{"compound": "amorphous InGaZnO4 (cooled at 270 K/ps)", "system": "O atom (bonded to 2 Ga and 1 Zn; 3.30 Å from the defect) at an O vacancy (charge +2; the missing O was bonded to 1 Ga and 2 Zn; nearest metals Ga at 2.0 Å, Ga at 3.0 Å, Zn at 3.0 Å, Zn at 3.0 Å and Ga at 3.1 Å)", "method": "r2SCAN", "remark": "such values missed their lab check; a learned potential made the glass; includes a lasting rearrangement of the glass", "C_Q (e²qQ/h) of ¹⁷O [MHz]": 3.97, "η (EFG)": 0.79}
{"compound": "α-quartz silicon dioxide", "system": "Sn–Mg defect pair (Sn_Si–Mg_Si), net spin 2 μB at charge +2 and 1 μB at charge +1, in a metastable form at charge +1", "method": "r2SCAN", "remark": "it has rearranged away from the named sites; the same atoms are lower as another defect; one charge would lose its carrier to a band; this method missed its lab check", "trap level Et − Ev (2+/+) [eV]": -0.40, "trap depth Ec − Et (2+/+) [eV]": 7.01}